DFT-r2SCAN run on amorphous In-Zn-O with In:Zn = 1:2, Zn atom (bonded to 4 O; 3.60 Å from the defect) at an O vacancy with one H 2.9 Å away (charge -1; as H on metal; the missing O was bonded to 1 In and 3 Zn; the metals nearest to the vacant site are Zn at 1.5 Å, Zn at 1.6 Å, Zn at 1.9 Å, In at 2.7 Å and In at 2.9 Å) (remark: such values missed their lab check; a learned potential made the glass; metals trap two of the electrons, and in HSE06 such forms are almost never as stable as charge +1) finished: ⁶⁷Zn NMR quadrupolar coupling parameter C_Q = 13.5 MHz, quadrupolar asymmetry parameter ηQ = 0.55
HSE06 on r2SCAN geometries run on amorphous Ga-Zn-O with Ga:Zn = 1:5, Zn atom (bonded to 4 O; 3.24 Å from the defect) at an O vacancy holding one H (charge -1; as H on metal; the missing O was bonded to 1 Ga and 3 Zn; nearest metals Ga at 1.7 Å, Zn at 1.8 Å, Zn at 2.3 Å, Zn at 2.6 Å and Zn at 3.1 Å) (remark: such values missed their lab check; a learned potential made the glass; it may ionize in a larger cell; metals trap two of the electrons, and in HSE06 such forms are almost never as stable as charge +1) finished: ⁶⁷Zn NMR quadrupolar coupling parameter C_Q = 19.2 MHz
LAK on r2SCAN geometries run on amorphous Ga-Zn-O with Ga:Zn = 1:2, Zn atom (bonded to 4 O; 3.65 Å from the defect) at interstitial H (charge -1; as a hydroxyl; nearest metals Zn at 2.4 Å, Zn at 2.4 Å, Zn at 2.7 Å, Zn at 2.9 Å and Ga at 3.3 Å) (remark: such values missed their lab check; a learned potential made the glass; metals trap two of the electrons, and in HSE06 such forms are almost never as stable as charge +1; includes a lasting rearrangement of the glass) finished: ⁶⁷Zn NMR quadrupolar coupling parameter C_Q = -8.7 MHz